Calculated properties

Within PBEsol, Sc₆As₃Te₂Se [C2/m] is found to have an average DOS within approximately ±0.4 eV of the Fermi level of 0.435 states/eV per atom, a G_Hill of 51.76 GPa, an E_Hill of 128.5 GPa, a maximum zone-centre vibrational frequency of the computational cell of 267.6 cm^-1, a ΔE_mix vs. R3̄m Sc₂AsSe and R3̄m Sc₂AsTe of 12.36 meV/atom and a Poisson's ratio (Hill) of 0.241. Within HISS+SOC, PtNiIrAl₃ [P4mm] is found to have an average DOS within approximately ±0.4 eV of the Fermi level of 0.206 states/eV per atom. LaY₂AlN [P4/mmm] was studied in r²SCAN, where its average DOS within approximately ±0.4 eV of the Fermi level equals 0.421 states/eV per atom, its G_Hill equals 58.96 GPa, its E_Hill equals 143.3 GPa, its maximum zone-centre vibrational frequency of the computational cell equals 382.5 cm^-1, its Poisson's ratio (Hill) equals 0.215 and its isotropic aggregate V_P equals 5.654 km/s. LaPdGa [Imm2] was studied in HISS, where its average DOS within approximately ±0.4 eV of the Fermi level equals 0.498 states/eV per atom. MoRh₂Si [P4/mmm] was studied in MS-PBEl, where its average DOS within approximately ±0.4 eV of the Fermi level equals 0.606 states/eV per atom. Within r²SCAN+SOC, IrAl [P4/mmm] is found to have an average DOS within approximately ±0.4 eV of the Fermi level of 0.304 states/eV per atom. Within r²SCAN+D3(BJ), AgSbAsF₁₂ [P1] is found to have an average DOS within approximately ±0.4 eV of the Fermi level of 0.201 states/eV per atom, a maximum zone-centre vibrational frequency of the computational cell of 749.7 cm^-1 and a ΔE_mix vs. P1̄ AgSb₂F₁₂ and P1̄ AgAs₂F₁₂ of 1.040 meV/atom. Within r²SCAN-L, CaPb₃ [Pm3̄m] is found to have an average DOS within approximately ±0.4 eV of the Fermi level of 0.453 states/eV per atom. Within optPBE-vdW, Ta₂Nb₃W [Cm] is found to have an average DOS within approximately ±0.4 eV of the Fermi level of 1.217 states/eV per atom and a ΔE_mix vs. C2/m Ta₅W and C2/m Nb₅W of 5.423 meV/atom. Within HSE06, Mg₂B₂C [C2/m] (remark: doubtful) is found to have an average DOS within approximately ±0.4 eV of the Fermi level of 0.127 states/eV per atom, a G_Hill of 24.69 GPa, an E_Hill of 66.90 GPa, a maximum zone-centre vibrational frequency of the computational cell of 1551 cm^-1, a Poisson's ratio (Hill) of 0.355 and an isotropic aggregate V_P of 7.292 km/s. Within TASK, Cu₁₀SnGe [C2/m] is found to have an average DOS within approximately ±0.4 eV of the Fermi level of 0.259 states/eV per atom. Ni8Al3C [P422] was studied in AM05, where its average DOS within approximately ±0.4 eV of the Fermi level equals 0.701 states/eV per atom. Mn₂As₇P [P1] was studied in PBEsol, where its average DOS within approximately ±0.4 eV of the Fermi level equals 0.338 states/eV per atom, its maximum zone-centre vibrational frequency of the computational cell equals 387.9 cm^-1 and its ΔE_mix vs. P1̄ MnP₄ and P1̄ MnAs₄ equals 13.44 meV/atom. YScSeS [Pm] was studied in r²SCAN, where its average DOS within approximately ±0.4 eV of the Fermi level equals 0.394 states/eV per atom, its maximum zone-centre vibrational frequency of the computational cell equals 331.4 cm^-1 and its ΔE_mix vs. R3m YScSe₂ and R3m YScS₂ equals 7.550 meV/atom. Ag₃Cu₅ [Cmmm] was studied in r²SCAN, where its average DOS within approximately ±0.4 eV of the Fermi level equals 0.282 states/eV per atom and its maximum zone-centre vibrational frequency of the computational cell equals 214.2 cm^-1. Pd₃TeSe [R3] was studied in optB88-vdW, where its average DOS within approximately ±0.4 eV of the Fermi level equals 0.411 states/eV per atom. VW₂S₄ [C2/m] was studied in HSE06, where its average DOS within approximately ±0.4 eV of the Fermi level equals 0.169 states/eV per atom, its spin polarisation in the vicinity of the Fermi level equals -2.79 % and its largest atomic spin magnetic moment equals 2.511 μB. Within WC, o-MAX TiMo₂AlC₂ is found to have an average DOS within approximately ±0.4 eV of the Fermi level of 0.444 states/eV per atom. HfSc₃Ga₄Sb₄ [I4mm] was studied in HISS, where its average DOS within approximately ±0.4 eV of the Fermi level equals 0.302 states/eV per atom. LaHgHfAs₃ [P2₁/m] was studied in HSE03, where its average DOS within approximately ±0.4 eV of the Fermi level equals 0.204 states/eV per atom. Within LDA, NiSiP₂ [C2] is found to have an average DOS within approximately ±0.4 eV of the Fermi level of 0.403 states/eV per atom. Within HSE06, Co₂AlSi [Immm] is found to have an average DOS within approximately ±0.4 eV of the Fermi level of 0.203 states/eV per atom, a spin polarisation in the vicinity of the Fermi level of 24.91 % and a largest atomic spin magnetic moment of 0.928 μB. Bi₄S₃ [R3̄m] was studied in SOGGA11, where its average DOS within approximately ±0.4 eV of the Fermi level equals 0.162 states/eV per atom. Hf₂TeSe [Imma] was studied in BEEF-vdW, where its average DOS within approximately ±0.4 eV of the Fermi level equals 0.668 states/eV per atom and its ΔE_mix vs. P4/nmm HfTe and P4/nmm HfSe equals 4.996 meV/atom.